Crystal, Space group, Theory, Remark, Result
P6₃mc GaN (101̄0) covered by Im3̄m Ta (100), -, r2SCAN+rVV10, this method failed a lab check: work of separation, separation work 3.02 J/m2
GaNbF₆, R3̄, r2SCAN, -, ρ_calc 3.27 g cm⁻³; energy relative to competing phases 74 meV per atom; cohesive energy (E_coh) 4.75 eV/atom